{"compound": "a-SiO₂ (4.1 OH/nm²)", "system": "band of the symmetric C-H stretch of CH3 bonded to N (4 modes per cell) at the reacting site before the step O-H* + O-Hf(C5H5)(NMe2)2* → (O)2Hf(C5H5)(NMe2)* + HNMe2 (earlier: HfCp(NMe2)3 binds at O-H and loses NMe2 as HNMe2), 1.5 nm² supercell", "method": "PBEsol", "remark": "one small patch, and a learned potential made the glass", "avg. bond length (stretching bonds) [Å]": 1.110}
{"compound": "Cl-terminated Si(001)-(2×1)", "system": "band of the Ge-Cl stretch of Cl bonded to Ge (one mode per cell) at the reacting site before the step SiCl2(g) + Cl* → SiCl3* (at a surface Ge atom next to Si), 2.4 nm² supercell", "method": "r2SCAN+rVV10", "avg. bond length (stretching bonds) [Å]": 2.167, "axial component of the bond's Cartesian interatomic force constant [eV/Å²]": 12.6}
{"compound": "β-Si₃N₄(0001) with NH₂ and NH coverages of 6.0 and 6.0 nm⁻²", "system": "band of the antisymmetric N-H stretch of weakly hydrogen-bonded NH2 bonded to Si (2 modes per cell) at the reacting site before the step N-H* + SiMe2(NMe2)2 → N-SiMe(NMe2)2* + CH4, 1.5 nm² supercell", "method": "rev-vdW-DF2", "avg. bond length (stretching bonds) [Å]": 1.021}